Crystal	System	Method	Remark	Log10 of the uptake rate on hydroxylated Si over that on SiO2 (150 °C)	Log10 of the uptake rate on hydroxylated Si over that on SiO2 (250 °C)	Log10 of the uptake rate on hydroxylated Si over that on SiO2 (350 °C)
Si(100)-(2×1), with one OH and one H on each dimer, and every OH on the same side of the row versus amorphous SiO2 with 4.1 OH per nm²	initial uptake of Mo(CO)6 with no inhibitor, precursor at 10 Pa	transition-state theory on ωB97M-V//r2SCAN+rVV10 (no better than guessing on published processes)	r2SCAN+rVV10 missed its lab check on sticking probabilities; first steps on ideal surfaces, not a film's selectivity; one patch of a glass that a learned potential made; the slab has a lower form; this approach missed its lab check on selectivity	-7.2	-5.8	-4.9